Ca3Rh5In (space group P-3m1), spin-orbit: if heavy
functional: linear response in r2SCAN
λ_ep: 0.34

Ti3NbC4 (space group I4/mmm, no. 139)
functional: linear response in r2SCAN
λ_ep: 0.41

V5ReSi2 (space group P-4m2)
functional: linear response in r2SCAN
λ_ep: 0.31

V5SiC2 (space group I4/mcm, no. 140)
functional: linear response in r2SCAN
λ_ep: 0.31